Within GFN1-xTB (tight binding), CuPt7 (Fm-3m) (+3% isotropic strain within the (001) plane) is found to have an E(ε) − E(0) of 9.734 meV atom⁻¹ and a mean biaxial stress (tension positive) of 2.258 GPa.
Hg3Se4Te2Zn3 (P3m1) (uniaxial strain ε = -1.5% along [0001]) was studied in Stillinger-Weber (force field), where its E(ε) − E(0) equals 1.269 meV atom⁻¹ and its uniaxial stress (tension positive) equals -0.992 GPa.
Ag2FeSnS4 (Fmm2) (+2% biaxial strain in the (001) plane) was studied in SevenNet-0 (machine-learned potential), where its E(ε) − E(0) equals 2.489 meV atom⁻¹ and its mean biaxial stress (tension positive) equals 0.856 GPa.
chalcopyrite copper gallium telluride (I-42d) (uniaxial strain ε = +1% along [110]) was studied in PET-OMat-S (machine-learned potential), where its E(ε) − E(0) equals 0.586 meV atom⁻¹ and its uniaxial stress (tension positive) equals 0.648 GPa.
Within MACE-MPA-0 (machine-learned potential), Cr4Ru (I4/m) (-1% isotropic strain within the (100) plane) is found to have an E(ε) − E(0) of 2.890 meV atom⁻¹ and a mean biaxial stress (tension positive) of -3.798 GPa.
As2Cd2Sr (P-3m1) (uniaxial strain ε = -0.8% along [0001]) was studied in DFT-LDA, where its E(ε) − E(0) equals 0.397 meV atom⁻¹ and its uniaxial stress (tension positive) equals -0.644 GPa.
Within PET-OMat-S (machine-learned potential), germanium disulfide (GeS2) (I-42d) (uniaxial strain ε = -1.5% along [001]) is found to have an E(ε) − E(0) of 0.233 meV atom⁻¹ and a uniaxial stress (tension positive) of -0.201 GPa.
ordered Ga0.8Al0.2As0.2P0.8 (Imm2) (+2.25% shear, axes [100] and [010]) was studied in PET-OMAD-S (machine-learned potential), where its E(ε) − E(0) equals 0.957 meV atom⁻¹ and its shear stress σ_s equals 0.657 GPa.
coesite (silica) (+0.8% isotropic strain within the (010) plane) was studied in Vashishta (force field), where its E(ε) − E(0) equals 0.445 meV atom⁻¹ and its mean biaxial stress (tension positive) equals 0.751 GPa.
Within GGA-PBEsol, In8As7Sb (R3) (-1.5% uniaxial strain along [11-20]) is found to have an E(ε) − E(0) of 1.292 meV atom⁻¹ and a uniaxial stress (tension positive) of -1.034 GPa.
Within SevenNet-l3i5 (machine-learned potential), CdCoF5 (Immm) (+3.6% shear, axes [010] and [001]) is found to have an E(ε) − E(0) of 0.544 meV atom⁻¹ and a shear stress σ_s of 0.333 GPa.
Within r²SCAN, Cs2PdS2 (Cmc2_1) (-3.6% biaxial strain parallel to (100), zero out-of-plane strain) (remark: doubtful: two programs disagree under PBEsol) is found to have an E(ε) − E(0) of 20.88 meV atom⁻¹.
Within rigid-ion Morse (force field), Li2O8Ti3Zn (P2_13) (+1.6% biaxial strain parallel to (001), zero out-of-plane strain) is found to have an E(ε) − E(0) of 4.822 meV atom⁻¹ and a mean biaxial stress (tension positive) of 4.357 GPa.
nickel germanide (NiGe) (P2_13) (uniaxial strain ε = +1% along [111]) was studied in r²SCAN, where its E(ε) − E(0) equals 0.550 meV atom⁻¹ and its uniaxial stress (tension positive) equals 1.350 GPa.
β-mercury sulfide (F-43m) (uniaxial strain ε = -1.2% along [111]) was studied in r²SCAN-L, where its E(ε) − E(0) equals 0.647 meV atom⁻¹ and its uniaxial stress (tension positive) equals -0.612 GPa.
BC2Sc2 (I4/mmm) (-0.75% isotropic strain within the (001) plane) was studied in MACE-MPA-0 (machine-learned potential), where its E(ε) − E(0) equals 1.652 meV atom⁻¹ and its mean biaxial stress (tension positive) equals -3.070 GPa.
Within GFN1-xTB (tight binding), Al2AsIn4P5 (P3m1) (+1.6% biaxial strain parallel to (0001), zero out-of-plane strain) is found to have an E(ε) − E(0) of 5.674 meV atom⁻¹ and a mean biaxial stress (tension positive) of 2.223 GPa.
Within SevenNet-l3i5 (machine-learned potential), cerium monosilicide (CeSi) (Pnma) (uniaxial strain ε = -0.8% along [010]) is found to have an E(ε) − E(0) of 0.274 meV atom⁻¹ and a uniaxial stress (tension positive) of -0.474 GPa.
As3Mo2 (C2/m) (+2% axial strain along [001] at fixed cross-section) was studied in CHGNet 0.3.0 (machine-learned potential), where its E(ε) − E(0) equals 2.546 meV atom⁻¹ and its uniaxial stress (tension positive) equals 2.335 GPa.
Within CHGNet 0.3.0 (machine-learned potential), beta1-AlCu3 (+1% axial strain along [111] at fixed cross-section) is found to have an E(ε) − E(0) of 0.782 meV atom⁻¹ and a uniaxial stress (tension positive) of 1.994 GPa.
Within MACE-MPA-0 (machine-learned potential), B4Fe2Mo (Immm) (-2% isotropic strain within the (001) plane) is found to have an E(ε) − E(0) of 12.97 meV atom⁻¹ and a mean biaxial stress (tension positive) of -13.32 GPa.
Within PET-OMAD-S (machine-learned potential), Sr2Cu2O5 (Pbam) (+1.2% uniaxial strain along [100]) is found to have an E(ε) − E(0) of 0.658 meV atom⁻¹ and a uniaxial stress (tension positive) of 1.442 GPa.
Within DFT-LDA, indium nitride (InN) (+1.12% shear, axes [1-100] and [11-20]) is found to have an E(ε) − E(0) of 0.289 meV atom⁻¹ and a shear stress σ_s of 0.550 GPa.
monoclinic hafnia (P2_1/c) (-2.25% biaxial strain parallel to (001), zero out-of-plane strain) was studied in PET-OMAD-S (machine-learned potential), where its E(ε) − E(0) equals 19.71 meV atom⁻¹ and its mean biaxial stress (tension positive) equals -12.94 GPa.